Simulation summary

When a (11-23) GB in Ru (configuration 2) with the two Ru atoms at the expanded and compressed sites removed is calculated with DFT (r2SCAN), the segregation energy per defect is -1.58 eV, the boundary energy is 3.50 J/m², the excess volume is 0.681 Å and the specific resistance is 0.8043 fΩ m².
We ran PET-MAD (a learned potential) on Cu Σ11(113) GB + V_Cu (open site, 2× cell) and found that its segregation energy per defect is 0.0953 eV, its boundary energy is 1.32 J/m² and its excess volume is 0.603 Å.
When a Σ13(510) grain boundary in Cu with C in hole 1 and C for its roomy atom is calculated with DFT (r2SCAN), the segregation energy per defect is -1.17 eV, the boundary energy is -0.194 J/m², the excess volume is 0.853 Å and the specific resistance is 0.6731 fΩ m².
We ran r2SCAN (our DFT code, relaxing) on a Σ17(410) GB in Cu with S occupying interstitial position 1 and found that its segregation energy per defect is -0.75 eV, its boundary energy is 0.549 J/m², its excess volume is 0.857 Å and its specific resistance is 0.7158 fΩ m².
When the second variant of the Σ11(332) molybdenum grain boundary with oxygen in interstitial position 1 is calculated with PET-MAD (a learned potential), the segregation energy per defect is -2.35 eV, the boundary energy is 1.58 J/m² and the excess volume is 0.233 Å.
We ran PET-MAD (a learned potential) on a (11-23) grain boundary in Ru with O in hole 1 and O in hole 2 and found that its segregation energy per defect is -1.77 eV, its boundary energy is -0.432 J/m² and its excess volume is 0.702 Å.
We ran LDA (Quantum ESPRESSO, on a learned potential's structure) on a (11-22) grain boundary in ruthenium doped interstitially with carbon at position 1 and found that its segregation energy per defect is -1.06 eV.
We ran r2SCAN (our DFT code, relaxing) on a Σ11(113) grain boundary in Cu with O at interstitial site 1 (2-fold supercell) and found that its segregation energy per defect is -0.689 eV, its boundary energy is -0.161 J/m² and its excess volume is 0.434 Å.
We ran PET-MAD (a learned potential) on a Σ9(221) grain boundary in Mo, second form, with its roomy atom taken out and S for its tight atom and found that its segregation energy per defect is -2.57 eV and its excess volume is 0.539 Å.
When a Σ = 5 (310) boundary in molybdenum containing carbon in interstitial void 1 is calculated with PET-MAD (a learned potential, grain ang: 20, relaxed ang: 14), the segregation energy per defect is -2.15 eV and the excess volume is 0.372 Å.
We ran PET-MAD (a learned potential) on a Σ7 twist (0001) grain boundary in Ru with S in hole 1 and S for its roomy atom and S for its tight atom and found that its segregation energy per defect is -0.883 eV, its boundary energy is 0.137 J/m² and its excess volume is 0.883 Å.